Relaxed structures from a DFT study of these cases:
- MoCl5 adsorbed on a full inhibitor layer of butanethiol (bound by BuSH → C4H9S* + ½ H2; 5.0 per nm²) on Mo(110), with half a layer of O in threefold hollows (2×1)
- the reaction [C4H9S]* + MoCl5 → Cl* + [C4H9S]MoCl4 at a full inhibitor layer of butanethiol (bound by BuSH → C4H9S* + ½ H2; 5.0 per nm²) on Mo(110), with half a layer of O in threefold hollows (2×1)
- the reaction MoCl5 → MoCl4* + Cl* at a full inhibitor layer of butanethiol (bound by BuSH → C4H9S* + ½ H2; 5.0 per nm²) on Mo(110), with half a layer of O in threefold hollows (2×1)
- MoCl5 adsorbed on a full inhibitor layer of butanethiol (bound by BuSH → C4H9S* + ½ H2; 5.0 per nm²), less one molecule per cell, on Mo(110), with half a layer of O in threefold hollows (2×1)
- the reaction MoCl5 → MoCl4* + Cl* at a full inhibitor layer of butanethiol (bound by BuSH → C4H9S* + ½ H2; 5.0 per nm²), less one molecule per cell, on Mo(110), with half a layer of O in threefold hollows (2×1)
- the reaction [C4H9S]* + MoCl5 → Cl* + [C4H9S]MoCl4* at a full inhibitor layer of butanethiol (bound by BuSH → C4H9S* + ½ H2; 5.0 per nm²), less one molecule per cell, on Mo(110), with half a layer of O in threefold hollows (2×1)

They can include metastable forms and reference structures, such as a clean host or a free molecule. Learned potentials proposed many of the starting structures, and made any amorphous part.

A slab (C36Cl5H81Mo105O13S9, net moment 1 μB), relaxed in r2SCAN+rVV10 with the first 52 atoms held:
249
Lattice="13.7045 0 0 -5.4097 13.2607 0 0 0 32.5" pbc="T T F"
Mo 2.164 0.51 6
Mo 9.016 0.51 6
Mo -0.361 1.53 6
Mo 6.492 1.53 6
Mo 3.967 2.55 6
Mo 10.819 2.55 6
Mo 1.443 3.57 6
Mo 8.295 3.57 6
Mo -1.082 4.59 6
Mo 5.77 4.59 6
Mo 3.246 5.61 6
Mo 10.098 5.61 6
Mo 0.721 6.63 6
Mo 7.573 6.63 6
Mo -1.803 7.65 6
Mo 5.049 7.65 6
Mo 2.525 8.671 6
Mo 9.377 8.671 6
Mo 0 9.691 6
Mo 6.852 9.691 6
Mo -2.525 10.711 6
Mo 4.328 10.711 6
Mo 1.803 11.731 6
Mo 8.655 11.731 6
Mo -0.721 12.751 6
Mo 6.131 12.751 6
Mo 0 0 8.223
Mo 6.852 0 8.223
Mo 4.328 1.02 8.223
Mo 11.18 1.02 8.223
Mo 1.803 2.04 8.223
Mo 8.655 2.04 8.223
Mo -0.721 3.06 8.223
Mo 6.131 3.06 8.223
Mo 3.606 4.08 8.223
Mo 10.459 4.08 8.223
Mo 1.082 5.1 8.223
Mo 7.934 5.1 8.223
Mo -1.443 6.12 8.223
Mo 5.41 6.12 8.223
Mo 2.885 7.14 8.223
Mo 9.737 7.14 8.223
Mo 0.361 8.161 8.223
Mo 7.213 8.161 8.223
Mo -2.164 9.181 8.223
Mo 4.688 9.181 8.223
Mo 2.164 10.201 8.223
Mo 9.016 10.201 8.223
Mo -0.361 11.221 8.223
Mo 6.492 11.221 8.223
Mo -2.885 12.241 8.223
Mo 3.967 12.241 8.223
Mo 2.188 0.501 10.417
Mo -0.341 1.536 10.423
Mo 3.985 2.53 10.419
Mo 5.787 4.574 10.407
Mo 5.062 7.637 10.4
Mo 9.371 8.653 10.44
Mo 6.872 9.683 10.419
Mo -2.537 10.706 10.444
Mo 4.326 10.755 10.393
Mo 8.68 11.709 10.414
Mo -0.722 12.737 10.447
Mo 9.042 0.527 10.472
Mo 6.491 1.53 10.453
Mo 10.836 2.552 10.468
Mo 1.482 3.567 10.466
Mo 8.302 3.569 10.451
Mo -1.047 4.6 10.486
Mo 3.308 5.617 10.464
Mo 10.12 5.628 10.496
Mo 0.761 6.635 10.472
Mo 7.541 6.613 10.466
Mo -1.816 7.635 10.47
Mo 2.562 8.693 10.455
Mo 0.027 9.687 10.504
Mo 1.79 11.73 10.462
Mo 6.172 12.767 10.465
Mo 0.183 0.013 12.648
Mo 1.79 2.087 12.628
Mo -0.646 3.203 12.615
Mo 3.849 4.016 12.584
Mo 7.915 4.984 12.593
Mo 3.064 7.29 12.648
Mo 0.459 8.231 12.63
Mo 7.086 8.185 12.594
Mo 4.802 9.432 12.598
Mo 6.489 11.351 12.622
Mo 4.027 12.38 12.608
Mo 4.273 0.977 12.727
Mo 8.746 1.984 12.687
Mo 6.191 2.959 12.67
Mo 10.495 4.048 12.721
Mo 9.596 7.093 12.7
Mo -2.201 9.114 12.708
Mo 8.929 10.127 12.723
Mo -0.362 11.174 12.707
Mo -2.857 12.181 12.668
Mo 1.436 13.209 12.725
Mo 1.298 5.264 12.767
Mo 5.509 5.936 12.812
Mo -1.268 6.18 12.839
Mo 11.434 1.133 12.858
Mo 2.389 10.291 12.859
O 5.098 7.755 13.648
O 5.887 1.396 13.85
O 3.365 2.462 13.805
O 0.96 3.53 13.785
O 9.391 5.423 13.811
O 2.02 8.528 13.844
O -0.589 9.505 13.831
O -3.182 10.569 13.845
O 8.087 11.644 13.829
O 8.442 0.379 13.859
O -1.624 4.465 13.866
O 5.575 12.646 13.861
S -2.515 7.475 14.385
S 1.19 11.574 14.445
S 10.244 2.393 14.487
Cl 3.088 5.474 14.494
S 8.255 8.707 14.617
S -1.619 12.795 14.648
S 13.201 1.219 14.651
S 0.284 6.367 14.701
S 4.072 10.356 14.747
Cl 7.436 3.493 14.791
O 5.881 5.708 14.867
H 6.748 10.317 15.608
H 0.613 4.288 15.839
H 4.107 8.189 15.805
H -3.734 12.555 15.756
H 2.345 0.941 15.942
H 2.513 8.917 15.883
H -1.033 4.872 16.031
C 3.575 9.117 16.023
C 7.246 9.424 15.99
H 7.891 12.526 16.044
C -2.838 13.133 15.986
H 6.258 13.154 15.975
C 12.713 0.182 16.098
C 0.012 5.169 16.077
C -2.588 7.538 16.201
H 6.503 8.653 16.208
C 9.908 2.22 16.294
H -2.084 9.62 16.306
C 1.026 11.52 16.259
H 8.848 1.989 16.399
H 10.053 7.613 16.423
H -0.046 11.499 16.447
S 4.548 3.256 16.463
Mo 6.103 4.989 16.463
H -2.245 6.56 16.544
H -0.718 8.546 16.523
H 1.456 10.561 16.548
H 6.692 0.372 16.617
H 10.496 1.358 16.608
H 11.278 3.829 16.64
H 2.775 12.702 16.628
H 9.588 4.288 16.755
C -1.774 8.681 16.777
C 1.724 12.683 16.939
C 10.301 3.501 17.009
Cl 7.99 6.373 17.004
H 8.677 10.643 17.048
H 2.308 2.981 17.061
C 8.122 9.709 17.203
H 12.525 1.969 17.289
H 8.866 8.918 17.308
H -1.936 11.657 17.252
C -2.214 12.715 17.308
C 12.989 0.981 17.361
H 0.359 1.17 17.434
C 0.39 5.794 17.405
H 1.436 6.125 17.38
C 3.878 9.64 17.42
H 4.12 0.024 17.463
H 3.781 10.733 17.456
C 3.131 3.485 17.581
H 2.894 4.547 17.641
H -0.207 6.694 17.583
H 4.912 9.416 17.675
Cl 4.801 6.325 17.812
Cl 7.205 3.545 18.072
H 2.924 7.941 18.335
C -1.969 8.734 18.3
H 1.936 9.378 18.295
H -4.068 12.346 18.317
H 0.792 3.933 18.411
H 6.559 10.541 18.443
H 1.973 0.7 18.544
C 10.376 3.322 18.528
H -0.86 4.47 18.546
C 2.956 9.025 18.468
H -2.864 9.321 18.526
C 7.316 9.752 18.498
C 1.625 12.517 18.457
C -3.148 12.911 18.492
H 11.401 0.212 18.588
C 12.496 0.258 18.612
C 0.175 4.821 18.561
H 6.776 8.803 18.587
H 7.428 12.48 18.579
H -2.175 7.725 18.677
H -0.483 10.283 18.656
H 1.831 11.474 18.717
H 11.302 2.799 18.777
H 0.595 12.711 18.776
H 3.858 1.919 18.86
H 9.561 2.68 18.866
H 11.016 5.375 18.861
H 0.099 8.639 18.912
H 3.616 13.231 18.912
H 7.772 1.211 19.018
C 3.339 2.877 18.968
C -0.763 9.297 19.035
C 7.992 0.162 19.216
H 9.309 5.085 19.17
C 10.303 4.652 19.269
H 2.35 2.647 19.39
H 5.067 4.014 19.56
C 8.184 9.949 19.733
H 8.768 10.871 19.677
H 8.883 9.117 19.848
H -2.279 11.431 19.821
C -2.525 12.494 19.816
C 12.961 0.896 19.915
C 0.484 5.457 19.908
H 1.502 5.854 19.928
C 3.391 9.354 19.888
H 0.345 0.885 19.991
H 12.64 1.937 19.996
C 4.095 3.738 19.968
H -1.605 13.052 20.009
H 3.547 4.671 20.132
H -0.199 6.286 20.114
H 4.388 8.954 20.085
H -0.953 9.395 20.106
H 3.43 10.434 20.053
H 10.529 4.526 20.33
H 2.515 13.257 20.293
H 2.708 8.926 20.625
H 7.576 9.998 20.638
H -3.205 12.681 20.65
H 0.389 4.737 20.724
H 12.563 0.36 20.778
H 4.897 2.108 21.143
C 4.286 3.003 21.287
H 3.328 2.685 21.711
H 4.788 3.629 22.026

A slab (C36Cl5H81Mo105O13S9, net moment 1 μB), relaxed in r2SCAN+rVV10 with the first 52 atoms held:
249
Lattice="13.7045 0 0 -5.4097 13.2607 0 0 0 32.5" pbc="T T F"
Mo 2.164 0.51 6
Mo 9.016 0.51 6
Mo -0.361 1.53 6
Mo 6.492 1.53 6
Mo 3.967 2.55 6
Mo 10.819 2.55 6
Mo 1.443 3.57 6
Mo 8.295 3.57 6
Mo -1.082 4.59 6
Mo 5.77 4.59 6
Mo 3.246 5.61 6
Mo 10.098 5.61 6
Mo 0.721 6.63 6
Mo 7.573 6.63 6
Mo -1.803 7.65 6
Mo 5.049 7.65 6
Mo 2.525 8.671 6
Mo 9.377 8.671 6
Mo 0 9.691 6
Mo 6.852 9.691 6
Mo -2.525 10.711 6
Mo 4.328 10.711 6
Mo 1.803 11.731 6
Mo 8.655 11.731 6
Mo -0.721 12.751 6
Mo 6.131 12.751 6
Mo 0 0 8.223
Mo 6.852 0 8.223
Mo 4.328 1.02 8.223
Mo 11.18 1.02 8.223
Mo 1.803 2.04 8.223
Mo 8.655 2.04 8.223
Mo -0.721 3.06 8.223
Mo 6.131 3.06 8.223
Mo 3.606 4.08 8.223
Mo 10.459 4.08 8.223
Mo 1.082 5.1 8.223
Mo 7.934 5.1 8.223
Mo -1.443 6.12 8.223
Mo 5.41 6.12 8.223
Mo 2.885 7.14 8.223
Mo 9.737 7.14 8.223
Mo 0.361 8.161 8.223
Mo 7.213 8.161 8.223
Mo -2.164 9.181 8.223
Mo 4.688 9.181 8.223
Mo 2.164 10.201 8.223
Mo 9.016 10.201 8.223
Mo -0.361 11.221 8.223
Mo 6.492 11.221 8.223
Mo -2.885 12.241 8.223
Mo 3.967 12.241 8.223
Mo 2.188 0.502 10.418
Mo -0.342 1.535 10.423
Mo 6.49 1.532 10.447
Mo 3.987 2.531 10.419
Mo 8.302 3.571 10.45
Mo 5.789 4.576 10.408
Mo 5.064 7.638 10.402
Mo 9.372 8.655 10.44
Mo 6.874 9.683 10.419
Mo -2.537 10.706 10.446
Mo 4.326 10.753 10.393
Mo 8.681 11.712 10.415
Mo -0.723 12.736 10.447
Mo 9.042 0.527 10.47
Mo 10.834 2.552 10.467
Mo 1.48 3.567 10.463
Mo -1.048 4.599 10.486
Mo 3.307 5.619 10.461
Mo 10.117 5.629 10.492
Mo 0.76 6.635 10.473
Mo 7.542 6.616 10.465
Mo -1.815 7.636 10.47
Mo 2.563 8.692 10.457
Mo 0.027 9.685 10.505
Mo 1.79 11.728 10.461
Mo 6.171 12.767 10.465
Mo 1.793 2.091 12.625
Mo -0.648 3.202 12.618
Mo 3.845 4.028 12.581
Mo 7.91 4.984 12.602
Mo 3.066 7.284 12.649
Mo 0.463 8.225 12.637
Mo 7.091 8.182 12.6
Mo 4.803 9.428 12.599
Mo 6.491 11.351 12.62
Mo 4.027 12.374 12.606
Mo 0.183 0.02 12.651
Mo 4.274 0.972 12.728
Mo 8.734 1.98 12.674
Mo 6.192 2.963 12.674
Mo 10.493 4.051 12.723
Mo 9.597 7.086 12.694
Mo -2.202 9.11 12.707
Mo 8.93 10.13 12.721
Mo -0.367 11.175 12.699
Mo -2.861 12.185 12.678
Mo 1.431 13.205 12.719
Mo 1.295 5.259 12.76
Mo 5.513 5.941 12.807
Mo -1.282 6.17 12.834
Mo 11.426 1.136 12.855
Mo 2.388 10.292 12.866
O 5.108 7.753 13.655
O 5.888 1.397 13.849
O 3.375 2.472 13.794
O 0.955 3.526 13.786
O 9.388 5.422 13.817
O 2.03 8.529 13.846
O -0.589 9.507 13.825
O -3.179 10.568 13.845
O 8.089 11.647 13.829
O 8.436 0.376 13.852
O -1.626 4.46 13.877
O 5.573 12.647 13.856
S -2.523 7.472 14.385
S 1.188 11.588 14.449
S 10.225 2.406 14.474
Cl 3.052 5.472 14.489
S 8.269 8.717 14.618
S 13.179 1.226 14.652
S 0.281 6.379 14.665
S 4.065 10.359 14.745
S -1.645 12.812 14.666
Cl 7.404 3.532 14.806
O 5.774 5.681 14.914
H 6.789 10.355 15.601
H 3.915 8.156 15.743
H -3.786 12.7 15.757
H 0.655 4.323 15.85
H 2.391 1.043 15.951
H 2.448 9.095 15.988
C 3.537 9.139 16.029
C 7.277 9.458 15.986
H 7.825 12.526 16.037
C -2.858 13.223 15.994
H 6.205 13.186 15.959
C 12.663 0.194 16.09
C 0.094 5.227 16.099
H -0.959 4.96 16.152
C -2.572 7.513 16.204
H 6.527 8.697 16.204
H 7.632 0.352 16.3
H 5.899 0.554 16.306
C 9.921 2.314 16.288
C 1.143 11.766 16.271
H 8.862 2.094 16.416
H -0.757 8.64 16.406
H -2.206 9.622 16.357
S 4.44 3.243 16.504
Mo 6.026 4.969 16.5
H -2.161 6.555 16.528
H 10.072 7.526 16.456
H 10.51 1.464 16.629
H 11.273 3.953 16.556
H 1.96 11.136 16.625
H 0.189 11.329 16.573
H 9.578 4.386 16.702
C 1.298 13.207 16.718
C -1.793 8.69 16.759
C 10.312 3.619 16.958
Cl 7.897 6.405 16.989
H 8.693 10.686 17.058
C 8.158 9.737 17.198
H -2.056 11.682 17.239
H 12.508 1.979 17.29
H 1.676 6.091 17.273
H 8.922 8.961 17.28
C -2.261 12.756 17.313
C 12.939 0.976 17.364
C 0.595 5.921 17.351
H 0.141 6.914 17.433
C 4.045 9.569 17.4
H 4.248 10.647 17.417
H 0.312 1.131 17.465
H -1.301 13.256 17.467
H 2.425 2.763 17.631
H 4.995 9.077 17.596
C 3.291 3.374 17.913
Cl 4.728 6.262 17.918
H 2.965 4.41 17.995
Cl 7.191 3.543 18.076
C 6.735 0.028 18.25
C -1.84 8.675 18.29
H -4.137 12.556 18.343
H 2.714 8.193 18.38
H 2.191 9.866 18.45
H 6.56 10.486 18.445
H 11.294 0.243 18.54
H 8.809 0.564 18.5
H 6.391 1.023 18.542
C 10.42 3.468 18.479
C 3.072 9.219 18.521
C 7.359 9.74 18.498
H 3.118 12.083 18.536
C -3.156 13.009 18.517
C 12.39 0.254 18.592
H 2.084 0.824 18.615
H 0.762 4.153 18.581
C 0.276 5.133 18.618
H -1.8 7.638 18.643
H 6.87 8.765 18.591
H -2.805 9.066 18.627
H -0.672 10.488 18.576
H 7.289 12.466 18.552
H 11.381 3.008 18.722
H -0.799 4.936 18.657
H 0.262 8.997 18.653
H 0.612 12.569 18.671
H 9.649 2.783 18.839
H 10.932 5.56 18.782
C 2.708 13.049 18.838
C -0.694 9.451 18.919
H 4.245 1.862 19.111
H 9.254 5.167 19.123
C 3.897 2.895 19.223
C 10.275 4.797 19.209
H 4.786 3.492 19.441
C 8.219 9.986 19.729
H 8.744 10.942 19.672
H 1.775 6.113 19.843
H 8.969 9.199 19.842
H -2.504 11.38 19.79
C -2.566 12.469 19.811
C 12.842 0.859 19.914
C 0.705 5.889 19.869
H 0.172 6.84 19.948
C 3.706 9.356 19.898
H 2.689 13.073 19.93
H 0.22 0.781 20.03
H 12.581 1.917 19.986
H 4.542 8.66 20.005
H -0.766 9.466 20.008
H -1.557 12.857 19.974
H 4.092 10.367 20.055
H 2.02 2.407 20.182
H 10.525 4.696 20.268
C 2.923 2.993 20.392
H 2.594 4.031 20.496
H 7.612 9.994 20.636
H 2.987 9.145 20.692
H -3.174 12.749 20.674
H 12.38 0.346 20.759
H 0.502 5.316 20.775
H 3.886 1.489 21.626
C 3.552 2.526 21.699
H 4.424 3.136 21.945
H 2.849 2.594 22.531

A slab (C36H81Mo104O13S9), relaxed in r2SCAN+rVV10 with the first 52 atoms held:
243
Lattice="13.7045 0 0 -5.4097 13.2607 0 0 0 27.5" pbc="T T F"
Mo 2.164 0.51 6
Mo 9.016 0.51 6
Mo -0.361 1.53 6
Mo 6.492 1.53 6
Mo 3.967 2.55 6
Mo 10.819 2.55 6
Mo 1.443 3.57 6
Mo 8.295 3.57 6
Mo -1.082 4.59 6
Mo 5.77 4.59 6
Mo 3.246 5.61 6
Mo 10.098 5.61 6
Mo 0.721 6.63 6
Mo 7.573 6.63 6
Mo -1.803 7.65 6
Mo 5.049 7.65 6
Mo 2.525 8.671 6
Mo 9.377 8.671 6
Mo 0 9.691 6
Mo 6.852 9.691 6
Mo -2.525 10.711 6
Mo 4.328 10.711 6
Mo 1.803 11.731 6
Mo 8.655 11.731 6
Mo -0.721 12.751 6
Mo 6.131 12.751 6
Mo 0 0 8.223
Mo 6.852 0 8.223
Mo 4.328 1.02 8.223
Mo 11.18 1.02 8.223
Mo 1.803 2.04 8.223
Mo 8.655 2.04 8.223
Mo -0.721 3.06 8.223
Mo 6.131 3.06 8.223
Mo 3.606 4.08 8.223
Mo 10.459 4.08 8.223
Mo 1.082 5.1 8.223
Mo 7.934 5.1 8.223
Mo -1.443 6.12 8.223
Mo 5.41 6.12 8.223
Mo 2.885 7.14 8.223
Mo 9.737 7.14 8.223
Mo 0.361 8.161 8.223
Mo 7.213 8.161 8.223
Mo -2.164 9.181 8.223
Mo 4.688 9.181 8.223
Mo 2.164 10.201 8.223
Mo 9.016 10.201 8.223
Mo -0.361 11.221 8.223
Mo 6.492 11.221 8.223
Mo -2.885 12.241 8.223
Mo 3.967 12.241 8.223
Mo 2.192 0.499 10.438
Mo -0.342 1.529 10.439
Mo 6.486 1.526 10.443
Mo 3.991 2.507 10.397
Mo 8.299 3.571 10.429
Mo 5.767 4.586 10.409
Mo 3.278 5.622 10.423
Mo 7.55 6.622 10.445
Mo 5.051 7.644 10.442
Mo 2.538 8.708 10.444
Mo 9.396 8.669 10.424
Mo 6.871 9.68 10.434
Mo 4.314 10.719 10.427
Mo 8.68 11.72 10.433
Mo 9.037 0.513 10.464
Mo 10.841 2.55 10.463
Mo 1.476 3.562 10.48
Mo -1.032 4.586 10.51
Mo 10.142 5.627 10.468
Mo 0.738 6.625 10.473
Mo -1.807 7.631 10.459
Mo 0.009 9.694 10.483
Mo -2.537 10.717 10.452
Mo 1.787 11.725 10.465
Mo -0.725 12.739 10.455
Mo 6.163 12.759 10.489
Mo 3.758 3.968 12.492
Mo 7.9 5.067 12.508
Mo 8.701 2.007 12.63
Mo 2.862 7.337 12.583
Mo 7.216 8.178 12.611
Mo 0.376 8.256 12.616
Mo 6.469 11.291 12.625
Mo 3.994 12.331 12.6
Mo 0.158 0.034 12.677
Mo 1.798 2.081 12.662
Mo 6.245 3.007 12.718
Mo -0.671 3.159 12.667
Mo 10.465 4.055 12.701
Mo 9.653 7.058 12.655
Mo -2.222 9.13 12.71
Mo 4.835 9.292 12.703
Mo 8.963 10.164 12.72
Mo -0.364 11.182 12.662
Mo -2.844 12.238 12.735
Mo 1.413 13.233 12.736
Mo 4.308 1.031 12.775
Mo 11.359 1.103 12.805
Mo 1.318 5.205 12.817
Mo 5.412 6.078 12.777
Mo -1.251 6.171 12.878
Mo 2.375 10.261 12.914
O 8.441 0.388 13.824
O 9.342 5.411 13.81
O 5.652 7.764 13.844
O -0.629 9.54 13.827
O 8.053 11.642 13.83
O 5.528 12.614 13.83
O 5.978 1.504 13.933
O 3.391 2.51 13.851
O 0.954 3.477 13.852
O -1.657 4.448 13.873
O 6.452 4.673 13.882
O 1.892 8.511 13.882
O -3.153 10.609 13.865
S 3.42 5.574 14.253
S -2.513 7.483 14.406
S 1.142 11.6 14.459
S 13.031 1.244 14.647
S 10.023 2.552 14.559
S 8.357 8.734 14.682
S 0.303 6.249 14.826
S 4.046 10.213 14.817
S -1.711 12.96 14.775
H 2.169 1.424 15.513
H 7.858 2.988 15.54
H 6.769 10.374 15.52
H 4.397 8.053 15.779
H 2.682 8.494 15.831
H -3.852 13.048 15.826
H 6.072 13.038 15.793
C 2.436 0.433 15.886
H 0.212 4.088 15.919
H 9.328 5.002 15.909
C 8.865 2.919 15.959
H 2.445 4.315 15.969
H -1.321 4.917 16.014
C 3.196 5.108 16.01
C 3.693 8.857 16.018
C 7.3 9.527 15.956
C 12.362 0.333 16.115
H 6.835 0.604 16.103
C -0.246 5.057 16.131
H 4.88 3.787 16.243
C -2.582 7.626 16.224
H 6.569 8.772 16.258
H -2.083 9.715 16.282
C 1.059 11.774 16.281
H 10.063 7.752 16.446
H -0.702 8.645 16.428
H 7.726 12.878 16.407
H 2.759 5.997 16.468
H -0.007 11.812 16.512
H 2.855 12.928 16.494
H 8.912 2.046 16.616
H -2.25 6.663 16.616
C 9.262 4.209 16.657
C 4.437 4.654 16.747
H 5.193 5.447 16.746
C -1.743 8.78 16.741
H 1.488 10.852 16.674
C 1.788 13.035 16.718
H 11.442 2.144 16.789
H 8.858 10.755 16.767
H 10.257 4.104 17.108
C 8.186 9.959 17.113
C 12.047 1.335 17.212
C 2.963 0.507 17.308
H 3.858 1.143 17.336
H 7.239 4.506 17.266
H 8.286 6.727 17.419
H 8.831 9.127 17.418
C 3.86 9.337 17.447
C 0.111 5.591 17.511
H -0.736 1.804 17.568
H -0.168 6.647 17.592
H 4.841 9.802 17.581
H -2.133 12.77 17.641
C 8.233 4.59 17.714
H 1.193 5.557 17.666
H 3.126 10.118 17.668
H 1.611 2.055 17.938
H 10.425 0.163 17.989
H 6.693 11.21 18.025
H 3.252 3.52 18.129
C 6.985 0.105 18.196
H 1.002 0.435 18.178
C 4.023 4.296 18.178
C 8.428 6.009 18.233
H 4.459 7.432 18.244
C 1.906 1.049 18.263
H 2.726 7.705 18.271
C -1.836 8.855 18.265
C 7.39 10.422 18.327
H 5.913 0.236 18.384
C 11.295 0.706 18.38
H 7.449 1.079 18.393
C 3.694 8.193 18.443
H -0.317 3.742 18.524
H 8.256 3.873 18.544
H -1.65 4.875 18.53
H -0.925 10.814 18.478
H 5.671 2.958 18.63
C -0.56 4.804 18.633
H 3.543 5.169 18.637
H 9.435 6.155 18.635
H -2.845 9.169 18.553
H 0.208 9.47 18.615
H -1.7 7.852 18.689
H 6.775 9.588 18.684
H 10.196 2.489 18.942
C -0.805 9.799 18.866
H 6.519 13.218 18.867
H 7.715 6.255 19.024
H 3.211 12.181 18.995
C 5.165 3.824 19.064
H 1.644 11.371 19.063
H -4.775 11.73 19.119
H 5.911 4.61 19.198
C 2.142 12.337 19.166
C 10.842 1.737 19.405
C 8.285 10.914 19.456
C 2.376 1.078 19.709
H 3.278 1.684 19.816
H 11.697 2.263 19.837
H 8.933 10.112 19.817
C 3.784 8.653 19.892
C -0.13 5.291 20.01
H -0.883 9.846 19.954
H 2.614 0.07 20.06
H 4.801 3.541 20.054
H 0.95 5.176 20.141
H -0.365 6.351 20.144
H 4.747 9.129 20.092
H 3.004 9.386 20.117
H 10.285 1.274 20.222
H 2.014 12.66 20.202
H 7.702 11.277 20.306
H 1.613 1.491 20.373
H 3.671 7.82 20.588
H -0.625 4.736 20.808
